Relaxed structures from a DFT study of Cd on Ga's site next to N on P's site in GaP (F-43m)

They can include metastable forms, forms that only their symmetry keeps from distorting, and reference structures, such as a clean host or a free molecule. Many lattices were held, and may come from another functional. Learned potentials proposed many of the starting structures, and made any amorphous part.

A supercell with the defect (1 Cd, 31 Ga, 1 N and 31 P atoms, charge -1), relaxed in r2SCAN:
64
Lattice="0 0 10.9039 0 10.9039 0 -10.9039 0 0" pbc="T T T"
Ga -5.432 0.02 0.004
Ga -5.443 5.454 -0.001
Ga -8.184 8.173 0.02
Ga -2.588 2.863 0.226
Cd -0.185 5.278 0.174
P -9.605 1.427 1.36
P -4.067 1.384 1.379
P -6.819 4.089 1.364
P -9.516 6.839 1.411
P -4.024 6.751 1.37
P -1.362 9.534 1.366
P -6.801 9.555 1.369
N -1.509 3.939 1.513
Ga -0.222 2.863 2.589
Ga -2.588 5.227 2.59
Ga -8.217 0.03 2.716
Ga -5.461 2.722 2.731
Ga -8.181 5.475 2.729
Ga -5.424 8.142 2.721
Ga -10.881 8.177 2.733
Ga -2.732 10.896 2.732
P -9.605 4.092 4.025
P -1.362 6.751 4.026
P -6.829 1.362 4.09
P -1.378 1.384 4.068
P -4.066 4.073 4.069
P -6.8 6.806 4.1
P -4.088 9.527 4.093
P -9.546 9.555 4.1
Ga -0.011 0.018 5.434
Ga -8.217 2.736 5.422
Ga -5.432 5.448 5.433
Ga -0.002 5.453 5.447
Ga -2.718 8.142 5.424
Ga -8.179 8.176 5.449
Ga -2.731 2.721 5.461
Ga -5.457 10.902 5.454
P -9.547 1.352 6.801
P -4.088 1.359 6.83
P -6.801 4.083 6.802
P -1.361 4.086 6.825
P -9.541 6.813 6.817
P -4.094 6.805 6.804
P -6.815 9.537 6.819
P -1.368 9.552 6.805
Ga -8.179 0.003 8.179
Ga -2.719 0.028 8.215
Ga -10.88 2.718 8.18
Ga -5.424 2.731 8.214
Ga -8.184 5.432 8.183
Ga -2.733 5.471 8.182
Ga -5.447 8.177 8.179
Ga -0.02 8.172 8.184
P -6.8 1.352 9.549
P -9.516 4.042 9.517
P -6.816 6.814 9.543
P -1.412 6.842 9.514
P -9.541 9.539 9.543
P -1.362 1.426 9.606
P -4.025 4.083 9.606
P -4.094 9.552 9.551
Ga -0.002 0.006 10.902
Ga -8.18 2.723 10.882
Ga -2.732 8.175 10.885

A supercell with the defect (1 Cd, 31 Ga, 1 N and 31 P atoms, charge -1), relaxed in HSE06:
64
Lattice="0 0 10.9039 0 10.9039 0 -10.9039 0 0" pbc="T T T"
Ga -5.433 0.02 0.004
Ga 0 0.006 -0.001
Ga -5.442 5.454 -0.001
Ga -8.184 8.173 0.02
Ga -2.584 2.866 0.231
Cd -0.186 5.278 0.175
P -9.606 1.429 1.362
P -4.066 1.386 1.378
P -6.819 4.089 1.363
P -4.023 6.749 1.371
P -9.517 6.839 1.41
P -1.362 9.534 1.366
P -6.801 9.555 1.369
N -1.51 3.939 1.513
Ga -0.227 2.867 2.585
Ga -2.584 5.221 2.586
Ga -8.215 0.03 2.717
Ga -5.46 2.722 2.731
Ga -8.181 5.473 2.73
Ga -5.425 8.142 2.72
Ga -10.883 8.175 2.734
Ga -2.731 10.896 2.732
P -9.606 4.09 4.024
P -1.364 6.749 4.025
P -6.828 1.362 4.09
P -1.377 1.385 4.067
P -4.065 4.074 4.067
P -6.801 6.807 4.099
P -4.089 9.527 4.092
P -9.547 9.555 4.099
Ga -0.01 0.018 5.434
Ga -8.215 2.736 5.423
Ga -5.432 5.448 5.433
Ga -0.001 5.453 5.446
Ga -2.718 8.141 5.424
Ga -8.178 8.177 5.449
Ga -2.731 2.721 5.461
Ga -5.455 10.902 5.454
P -9.547 1.353 6.801
P -4.088 1.361 6.83
P -6.801 4.083 6.802
P -1.362 4.086 6.824
P -9.541 6.813 6.816
P -4.095 6.805 6.803
P -6.815 9.538 6.818
P -1.369 9.552 6.804
Ga -8.178 0.003 8.179
Ga -2.718 0.028 8.216
Ga -10.882 2.718 8.181
Ga -5.425 2.732 8.215
Ga -8.184 5.432 8.184
Ga -2.732 5.47 8.182
Ga -5.447 8.177 8.179
Ga -0.018 8.172 8.184
P -6.801 1.354 9.55
P -9.517 4.042 9.518
P -6.816 6.814 9.542
P -1.412 6.843 9.513
P -9.54 9.54 9.543
P -1.364 1.427 9.608
P -4.024 4.082 9.607
P -4.095 9.553 9.551
Ga -8.181 2.723 10.884
Ga -2.732 8.174 10.886

A supercell with the defect (1 Cd, 31 Ga, 1 N and 31 P atoms, charge -1), relaxed in PBEsol:
64
Lattice="0 0 10.9039 0 10.9039 0 -10.9039 0 0" pbc="T T T"
Ga -5.432 0.02 0.003
Ga -0.002 0.005 0
Ga -8.185 8.172 0.02
Ga -2.583 2.867 0.228
Cd -0.187 5.28 0.172
P -9.606 1.43 1.36
P -4.064 1.386 1.378
P -6.82 4.089 1.363
P -4.024 6.75 1.372
P -9.523 6.833 1.405
P -1.361 9.53 1.368
P -6.802 9.555 1.369
N -1.502 3.946 1.506
Ga -0.223 2.869 2.583
Ga -2.583 5.225 2.586
Ga -8.216 0.031 2.716
Ga -5.46 2.722 2.73
Ga -8.182 5.474 2.728
Ga -5.425 8.143 2.722
Ga -10.881 8.174 2.735
Ga -2.73 10.896 2.731
P -9.606 4.092 4.023
P -1.363 6.748 4.025
P -6.828 1.362 4.09
P -1.376 1.387 4.066
P -4.064 4.074 4.066
P -6.802 6.806 4.099
P -4.088 9.527 4.093
P -9.546 9.555 4.1
Ga -0.011 0.018 5.434
Ga -8.216 2.736 5.422
Ga -5.432 5.449 5.432
Ga -0.002 5.452 5.448
Ga -2.719 8.141 5.424
Ga -8.179 8.177 5.449
Ga -2.73 2.721 5.461
Ga -5.457 10.902 5.454
P -9.547 1.353 6.801
P -4.088 1.359 6.829
P -6.802 4.084 6.802
P -1.361 4.085 6.827
P -9.541 6.813 6.818
P -4.094 6.804 6.804
P -6.815 9.538 6.819
P -1.368 9.551 6.805
Ga -8.179 0.003 8.179
Ga -2.719 0.028 8.215
Ga -10.881 2.717 8.182
Ga -5.426 2.731 8.214
Ga -8.185 5.432 8.184
Ga -2.733 5.47 8.183
Ga -5.447 8.177 8.179
Ga -0.019 8.171 8.185
P -9.523 4.047 9.524
P -6.816 6.813 9.543
P -1.409 6.837 9.519
P -9.54 9.539 9.544
P -6.802 1.354 9.551
P -1.363 1.427 9.608
P -4.024 4.08 9.606
P -4.093 9.552 9.552
Ga -8.182 2.725 10.882
Ga -5.443 5.454 10.902
Ga -2.733 8.174 10.887

A supercell with the defect (1 Cd, 31 Ga, 1 N and 31 P atoms, charge -1), relaxed in RPBE:
64
Lattice="0 0 10.9039 0 10.9039 0 -10.9039 0 0" pbc="T T T"
Ga -5.434 0.019 0.004
Ga -0.002 0.005 -0.001
Ga -8.184 8.174 0.02
Ga -2.591 2.86 0.222
Cd -0.188 5.28 0.172
P -9.604 1.428 1.363
P -4.067 1.383 1.377
P -6.819 4.089 1.363
P -9.52 6.836 1.405
P -4.025 6.751 1.373
P -1.361 9.531 1.367
P -6.801 9.554 1.369
N -1.506 3.941 1.512
Ga -0.216 2.861 2.591
Ga -2.591 5.231 2.593
Ga -8.215 0.03 2.715
Ga -5.461 2.722 2.73
Ga -8.181 5.474 2.728
Ga -5.426 8.143 2.72
Ga -10.881 8.175 2.734
Ga -2.731 10.895 2.731
P -9.604 4.09 4.025
P -1.365 6.75 4.026
P -6.828 1.362 4.091
P -1.375 1.384 4.069
P -4.067 4.075 4.069
P -6.801 6.807 4.099
P -4.088 9.527 4.093
P -9.546 9.555 4.1
Ga -0.011 0.017 5.435
Ga -8.216 2.737 5.422
Ga -5.434 5.448 5.433
Ga -0.002 5.453 5.447
Ga -2.717 8.141 5.424
Ga -8.178 8.178 5.449
Ga -2.731 2.721 5.461
Ga -5.456 10.903 5.454
P -9.546 1.352 6.802
P -4.088 1.359 6.83
P -6.801 4.083 6.802
P -1.361 4.085 6.825
P -9.54 6.813 6.817
P -4.094 6.805 6.804
P -6.814 9.538 6.818
P -1.369 9.551 6.805
Ga -8.178 0.004 8.179
Ga -2.717 0.028 8.216
Ga -10.881 2.718 8.181
Ga -5.426 2.733 8.213
Ga -8.184 5.433 8.182
Ga -2.733 5.469 8.182
Ga -5.447 8.177 8.179
Ga -0.018 8.173 8.183
P -6.801 1.354 9.55
P -9.519 4.047 9.52
P -6.815 6.814 9.542
P -1.409 6.841 9.515
P -9.54 9.539 9.543
P -1.365 1.427 9.606
P -4.024 4.079 9.605
P -4.094 9.552 9.551
Ga -8.181 2.725 10.883
Ga -5.443 5.454 10.902
Ga -2.733 8.174 10.887
